1. intermetallic PtCu6 (space group I4/mmm), (001) face, 11.4 Å film: GGA-PBEsol work function Φ 4.58 eV
2. barium iridium arsenide (BaIrAs2) (space group Cmcm), (100) face, 11.5 Å film: r2SCAN meta-GGA work function Φ 3.32 eV
3. intermetallic Ru2CoNi2Al5 (space group P4mm), (110) face, 8.3 Å film: DFT-LDA work function Φ 4.92 eV
4. intermetallic TaW4Ir5 (space group P4/mmm), (110) face, 3.9 Å film: v2-sregTM work function Φ 4.64 eV
5. intermetallic Ni4InSn6 (space group I-42m), (001) face, 4.7 Å film: GGA-PBEsol work function Φ 4.33 eV
6. intermetallic In5Al (space group Cmmm), (010) face, 13.2 Å film: r2SCAN meta-GGA work function Φ 4.28 eV
7. zirconium palladium selenide (Zr2PdSe6) (space group C2/m), (001) face, 10.1 Å film: HSE06 hybrid DFT (remark: doubtful: this k-mesh is coarse for a metal) work function Φ 6.54 eV
8. intermetallic Fe7GaAl4 (space group P-3m1), (10-10) face, 3.5 Å film: mBEEF work function Φ 4.44 eV
9. intermetallic CuAl5 (space group P4/mmm), (101) face, 13.6 Å film: vdW-DF3-opt2 work function Φ 4.16 eV
10. manganese aluminum germanide (MnAl2Ge), slab cut parallel to the (001) plane, about 8 Å thick (on the ordered crystal's own axes), with In for the outermost Al: BEEF-vdW work function Φ 4.43 eV
11. PtSeTe (space group P21/m), (001) surface, 13.6 Å film: rev-vdW-DF2 work function Φ 5.02 eV
12. intermetallic MoRu6Al5 (space group Immm), (001) face, 6.3 Å film: vdW-DF3-opt2 work function Φ 4.91 eV
13. titanium tantalum antimonide (TiTaSb) (space group I4/mmm), (001) face, 21.4 Å film: GGA-PBEsol work function Φ 3.60 eV
14. FeCoZn, (110) film, about 10 Å thick, with Ni for the outermost Co: r2SCAN meta-GGA work function Φ 4.84 eV
15. vanadium monoxide (VO) (space group P4/nmm), (001) face, 4.5 Å film: PBEsol+U (remark: doubtful) work function Φ 3.38 eV
16. intermetallic FePt3Ga (space group C2/c), (010) face, 7.2 Å film: GGA-PBEsol work function Φ 5.28 eV
17. Hf4NbZn5 (space group P4/mmm), (101) surface, 9.8 Å film: HSE06 hybrid DFT work function Φ 4.00 eV
18. intermetallic Y3Pd2Zn (space group P-3m1), (10-10) face, 12.8 Å film: r2SCAN meta-GGA work function Φ 3.24 eV
19. UTcC2 (space group Pnma), (001) surface, 16.4 Å film: PBEsol+SOC work function Φ 4.72 eV
20. Mn4Al3, (001) film, about 10 Å thick ({100} on the underlying cubic axes), with Ga for the outermost Al: TASK (remark: doubtful) work function Φ 4.03 eV
21. Sc4Ru3Ga (space group R-3m), (10-10) surface, 5.2 Å film: HSEsol work function Φ 3.56 eV
22. WCo4Al (space group P-3m1), (10-10) surface, 12.0 Å film: r2SCAN+rVV10 work function Φ 4.56 eV
23. intermetallic TaRu5 (space group P-62m), (10-10) face, 4.1 Å film: GGA-PBEsol work function Φ 4.57 eV
24. intermetallic Y3Pt2AuZn3, slab cut parallel to the (10-10) plane, about 13 Å thick: rVV10 work function Φ 3.69 eV
25. barium silver gallium germanide (BaAgGaGe2) (space group I-4m2), (100) face, 6.9 Å film: r2SCAN meta-GGA work function Φ 3.70 eV
26. titanium molybdenum selenide (TiMoSe4) (space group C2/m), two-dimensional (2D) nanosheet, 2 layers: MS1 work function Φ 5.75 eV
27. intermetallic BaSr2Cu, slab cut parallel to the (11-20) plane, about 9 Å thick (on the ordered crystal's own axes), with Eu for the outermost Ba: HSE06 hybrid DFT (remark: doubtful: this k-mesh is coarse for a metal) work function Φ 2.65 eV
28. intermetallic SrMg2InSn (space group I4mm), (100) face, 4.7 Å film: r2SCAN meta-GGA work function Φ 3.43 eV
29. intermetallic TaW2Mo8 (space group C2/m), (110) face, 8.3 Å film: HSE06 hybrid DFT work function Φ 4.11 eV
30. intermetallic Rh3Pt (space group I4/mmm), (100) face, 7.6 Å film: r2SCAN+D3(BJ)-ATM work function Φ 5.28 eV
31. intermetallic WIr3, slab cut parallel to the (100) plane, about 9 Å thick ({0001} on the underlying hexagonal axes), with Ni for the outermost Ir: GGA-PBEsol work function Φ 4.98 eV
32. LaScNi2Si2 (space group P-3m1), (11-20) surface, 6.2 Å film: HISS work function Φ 3.82 eV